crystal, space group, case, theory, remark, result
monoclinic CuCdAlTe₃ (copper cadmium aluminum telluride), Cm, "Mn_{Cu}, 1 in 6", DFT (PBEsol), "doubtful: the moment doesn't fit the electron count, so bands are partly filled on this k-mesh", cell spin magnetic moment 4.25 Bohr magnetons; largest atomic spin magnetic moment 3.950 Bohr magnetons
Bi₂Se₂Te, -, "P_{Se} (6-fold site) in a sheet, 1 in 14", r2SCAN+rVV10, doubtful, cell spin magnetic moment 0.996 Bohr magnetons